{"compound": "TlCrBr4", "space_group": "C2/c", "method": "r2SCAN+U+rVV10", "mean Bader basin volume (Tl) [Å³]": 35.4, "mean Bader basin volume (Cr) [Å³]": 10.2, "mean Bader basin volume (Br) [Å³]": 33.2}
{"compound": "tetragonal Co4 Mn3 Sb1", "space_group": "#139", "method": "r2SCAN", "wavelength (dip in reflectance) [nm]": 720, "reflectance (dip in reflectance) [%]": 37}
{"compound": "rhombohedral Au1 F6 Na1", "space_group": "#148", "method": "r2SCAN", "electron density of states mass [m_e]": 29, "effective density of conduction states at 300 K [per cm³]": 3.9e+21, "distance to the next conduction band [eV]": 0.00, "hole mass [m_e]": 5.1, "hole density of states mass [m_e]": 17, "effective density of valence states at 300 K [per cm³]": 1.7e+21}
{"compound": "hexagonal Ag1 C1 Ti2", "space_group": "#194", "method": "r2SCAN", "unscreened plasma energy of free electrons [eV]": 3.07, "least unscreened plasma energy over polarisations [eV]": 2.74, "lowest plasmon [eV]": 12.82, "plasmonic quality −ε1/ε2 at 633 nm": 0.15, "sunlight absorbed by an opaque piece [%]": 44, "daylight through a 10 nm film [%]": 35}
{"compound": "rhombohedral Ag2 Ba1 Zn1", "space_group": "#166", "method": "r2SCAN", "field gradient Vzz (Ba) [×10²¹ V/m²]": -8.84, "field gradient's asymmetry (Ba)": 0.00, "quadrupole coupling size (Ba) [MHz]": 50.5, "highest NQR line (Ba) [MHz]": 25.2, "field gradient Vzz (Ag) [×10²¹ V/m²]": 11.3, "field gradient's asymmetry (Ag)": 0.00}
{"compound": "triclinic C24H10Cr2F4O10P2", "space_group": "#2", "method": "r2SCAN+rVV10", "electrons per atom (filled shells, P 3p)": 2.7, "band centre from the valence band top (filled shells, P 3p) [eV]": -4.06, "electrons per atom (filled shells, O 2p)": 4.4, "band centre from the valence band top (filled shells, O 2p) [eV]": -6.07, "electrons per atom (filled shells, F 2p)": 5.1, "band centre from the valence band top (filled shells, F 2p) [eV]": -6.34}
{"compound": "hexagonal Bi1 La3 Ru1", "space_group": "#194", "method": "r2SCAN+rVV10", "computed band gap with spin-orbit coupling [eV]": 0.00}
{"compound": "tetragonal Cr2 Ni9 Ti1", "space_group": "#123", "method": "r2SCAN", "energy of formation [eV per atom]": -0.13}
{"compound": "monoclinic Ra4CmIr3O12", "space_group": "#12", "method": "r2SCAN", "mean Bader basin volume (Ra) [Å³]": 25.9, "mean Bader basin volume (Cm) [Å³]": 15.8, "mean Bader basin volume (Ir) [Å³]": 11.5, "mean Bader basin volume (O) [Å³]": 12.9}
{"compound": "monoclinic Cu3 O16 P4 Sr3", "space_group": "#14", "method": "HSE06", "computed least direct gap [eV]": 3.95}
{"compound": "monoclinic At1 Cs3 O6 Rb2", "space_group": "#12", "method": "r2SCAN shifted to the HSE06 gap", "refractive index at 589 nm (along a)": 1.85, "refractive index at 589 nm (along b)": 1.87, "refractive index at 589 nm (perpendicular to the ab plane)": 1.89}
{"compound": "MgZrNi", "space_group": "Cmcm", "method": "r2SCAN", "absorption of a small sphere in water (400 to 700 nm) [μm²/μm³]": 17, "absorption of a small sphere in water (700 to 1350 nm) [μm²/μm³]": 4.6}
{"compound": "rhombohedral Cu1 Ga2 Pd1 Sc4", "space_group": "#166", "method": "r2SCAN", "absorption of a small sphere in water (400 to 700 nm) [μm²/μm³]": 18, "absorption of a small sphere in water (700 to 1350 nm) [μm²/μm³]": 9.9}
{"compound": "hexagonal Ba1 In3", "space_group": "#194", "method": "r2SCAN", "quadrupole coupling size (In) [MHz]": 18.4, "highest NQR line (In) [MHz]": 2.85}
{"compound": "ErS", "space_group": "Fm-3m", "method": "r2SCAN", "states at the Fermi level per eV per atom of its element (Er 5d)": 0.67, "states at the Fermi level per eV per atom of its element (S 3p)": 0.076}
{"compound": "orthorhombic C4H7GaO8", "space_group": "#72", "method": "r2SCAN+rVV10 shifted to the HSE06 gap", "refractive index at 589 nm (along a)": 1.62, "refractive index at 589 nm (along b)": 1.60, "refractive index at 589 nm (along c)": 1.55}